First-principles data

At the r²SCAN level, SrGaGe in P6_3/mmc shows a volume per atom of 24.9 Å³ per atom.

At the r2SCAN shifted to the HSE06 gap level, BiCd2InO6 in R3 shows a calculated energy difference ΔE (absorption onset minus band gap) of 0.57 eV, an E_onset (direct absorption, α = 10/μm) of 2.82 eV, an α_direct at λ = 589 nm of 0.83 per μm and an ideal PCE at 0.5 μm absorber thickness (direct transitions only) of 16.9 %.

At the r²SCAN level, Mg5Zn6 in Cmmm shows an interband part of Im ε(ω) at a photon energy of 0.5 eV of 112, an interband part of Im ε(ω) at a photon energy of 0.75 eV of 55, an interband part of Im ε(ω) at a photon energy of 1 eV of 34, an interband part of Im ε(ω) at a photon energy of 1.25 eV of 28, an interband part of Im ε(ω) at a photon energy of 1.5 eV of 33 and an interband part of Im ε(ω) at a photon energy of 2 eV of 33.

According to r²SCAN, MgIr2Al2 in P4/mbm has a ρλ figure of merit along the worst transport axis of 15.5 ×10⁻¹⁶ Ω m².

According to r2SCAN+rVV10 shifted to the HSE06 gap, Li2PaSnCl8 in P-1 has a n(589 nm) at 31° from the b axis of 1.74, an index of refraction at 37° to the a-axis for a wavelength of 589 nm of 1.81 and a n (λ = 589 nm, E at 10° to c) of 1.84.

At the r²SCAN level, Ca2Pd4BiSb3 in P-4m2 shows a perceptual lightness L* of 74, an a* coordinate in CIELAB color space of 14, a yellowness (b*) of 20 and a chroma C* of 24.

According to r²SCAN, TiNbAuGa in Pmmm has a volume per atom of 16.5 Å³ per atom.

At the HSE level, SrCaAuP in F-43m shows a calculated E_g (direct) of 0.99 eV, a calculated band gap including spin-orbit coupling of 0.71 eV and a calculated min. direct gap (incl. SOC) of 0.71 eV.

According to r2SCAN+rVV10, C18H14F4I2N2S2 in P-1 has an electron occupation of the 2p subshell per carbon atom of 2.7, a barycentre of the filled part of the C 2p band referenced to the valence band edge E_v of -4.71 eV, an electron occupation of the 1s subshell per hydrogen atom of 0.7, a barycentre of the filled part of the H 1s band referenced to the valence band edge E_v of -5.12 eV, an electron occupation of the 2p subshell per nitrogen atom of 3.6 and a barycentre of the filled part of the N 2p band referenced to the valence band edge E_v of -3.69 eV.

At the r2SCAN+rVV10 level, ZnAu2I4 in I-42m shows a closest Zn–I contact distance of 2.62 angstrom and a closest Au–I contact distance of 2.77 angstrom.

At the r2SCAN+U shifted to the HSE06 gap level, NiSbO(PO4)2 in Pnma shows a refractive index in the long-wavelength limit of 1.86, a high-frequency relative permittivity of 3.45, an index of refraction at 589 nm of 2.02, a zero-frequency electronic birefringence Δn(0) of 0.238, an optical birefringence at 589 nm of 0.389 and an E_onset (direct absorption, α = 1/μm) of 2.44 eV.

According to r²SCAN, PdPt12Cu3 in P4/mmm has a reflectance (λ = 450 nm) of 68 %, a reflectance (λ = 550 nm) of 74 %, a reflectance (λ = 633 nm) of 75 % and a reflectance (λ = 650 nm) of 76 %.

According to r²SCAN, CsCrP2S7 in C2 has a total magnetic moment per atom of 0.00 μB/atom.

At the r2SCAN+U level, Ni3(SeO3)3·H2O in P-1 shows an electron occupation of the 3d subshell per nickel atom of 8.2, a barycentre of the filled part of the Ni 3d band referenced to the valence band edge E_v of -2.60 eV, an electron occupation of the 1s subshell per hydrogen atom of 0.4, a barycentre of the filled part of the H 1s band referenced to the valence band edge E_v of -7.40 eV, an electron occupation of the 4p subshell per selenium atom of 2.1 and a barycentre of the filled part of the Se 4p band referenced to the valence band edge E_v of -5.07 eV.

At the r²SCAN level, Zr2BS in R-3m shows a modulus of the boron nuclear quadrupole coupling e²Qq/h of 0.068 MHz, a frequency of the uppermost B NQR line of 0.034 MHz, an electric field gradient V_zz at S of 0.44 ×10²¹ V/m², a quadrupole asymmetry parameter for sulfur of 0.00, a modulus of the sulfur nuclear quadrupole coupling e²Qq/h of 0.741 MHz and a frequency of the uppermost S NQR line of 0.371 MHz.

According to r²SCAN, Zr5Bi in P-62m has a 4d-projected local density of states at the Fermi level per eV per zirconium atom of 1.15, a 6s-projected local density of states at the Fermi level per eV per bismuth atom of 0.033 and a 6p-projected local density of states at the Fermi level per eV per bismuth atom of 0.25.

At the r2SCAN+rVV10 level, SrLa3Sb3 in P2_13 shows a total magnetic moment per atom of 0.27 μB/atom.

According to r²SCAN, YAg8Ga4 in I4/mmm has an optical absorption per unit volume of a small spherical particle in water between 400 and 700 nm of 17 μm²/μm³ and an optical absorption per unit volume of a small spherical particle in water between 700 and 1350 nm of 3.6 μm²/μm³.

According to r²SCAN, Ca2Cu2In in Cmmm has a bare plasma frequency ω_pl of 5.36 eV, a Fermi velocity v_F (rms) of 6.57 ×10⁵ m/s, a ρλ of 12.8 ×10⁻¹⁶ Ω m², a ħω_p,min of 4.69 eV, a maximum plasma energy ħω_p of 5.69 eV and a product of resistivity and electron mean free path along the most favourable axis of 11.2 ×10⁻¹⁶ Ω m².

At the r²SCAN level, La3YAl8 in P3m1 shows an average Bader volume of La of 23.5 Å^3, an average Bader volume of Y of 17.6 Å^3 and an average Bader volume of Al of 21.9 Å^3.

At the r²SCAN level, LaPtAgSn2 in P4/nmm (remark: metallic, and in good metals electrons carry most of the heat) shows a ratio of bulk modulus to shear modulus of 2.91, a longitudinal speed of sound of 3.80 km s⁻¹, a shear-wave speed c_s of 1.85 km s⁻¹, an average sound velocity of 2.07 km s⁻¹, a Θ_D of 215 K and a minimum lattice thermal conductivity κ_min of 0.51 W/m·K.

According to r²SCAN, BaCaAu2P2 in P-3m1 has a ratio of bulk modulus to shear modulus of 1.79, a longitudinal speed of sound of 4.03 km s⁻¹, a shear-wave speed c_s of 2.28 km s⁻¹, an average sound velocity of 2.54 km s⁻¹, a Θ_D of 265 K and a minimum lattice thermal conductivity κ_min of 0.59 W/m·K.

At the r2SCAN+rVV10 level, RbCu2BrCl2 in P2_1/m shows a formation energy per atom of -1.09 eV per atom.

According to r²SCAN, TiVMoZn in P4mm has an average interband dielectric loss factor ε″ over the 800–2500 nm band of 40.

According to r²SCAN, Sc2PtSn in P2_1/m has an electron occupation of the 5p subshell per tin atom of 3.4 and a barycentre of the filled part of the Sn 5p band referenced to the Fermi energy of -2.75 eV.

According to r²SCAN, GdSn2 in Cmcm has an electron occupation of the 5p subshell per tin atom of 2.6 and a barycentre of the filled part of the Sn 5p band referenced to the Fermi energy of -2.36 eV.

At the r²SCAN level, Ca2PtZn4Ge3 in P-4m2 shows an interband part of Im ε(ω) at a photon energy of 0.5 eV of 43, an interband part of Im ε(ω) at a photon energy of 0.75 eV of 31, an interband part of Im ε(ω) at a photon energy of 1 eV of 22, an interband part of Im ε(ω) at a photon energy of 1.25 eV of 13, an interband part of Im ε(ω) at a photon energy of 1.5 eV of 14 and an interband part of Im ε(ω) at a photon energy of 2 eV of 20.

At the r²SCAN level, LiHgPO4 in P-42_1m shows an average Bader volume of Li of 3.1 Å^3, an average Bader volume of Hg of 19.5 Å^3, an average Bader volume of P of 2.8 Å^3 and an average Bader volume of O of 15.1 Å^3.

At the r2SCAN with spin–orbit coupling level, SrTa4O11 in P6322 shows a VB spin splitting of 8 meV, a VB spin-splitting coefficient α of 0.13 eV Å and a spin-orbit-induced spin splitting in the conduction band of 80 meV.

According to r²SCAN, Y2Pd4AlSn in P-3m1 has a reflectance (λ = 450 nm) of 34 %, a reflectance (λ = 550 nm) of 34 %, a reflectance (λ = 633 nm) of 67 % and a reflectance (λ = 650 nm) of 69 %.

At the r2SCAN+rVV10 level, RbCu2Sc3Te6 in C2/m shows an electron band mass of 0.67 mₑ.

According to r²SCAN, Cu4ScS4 in I-42m has a N(E_F) of 0.64 per eV per atom.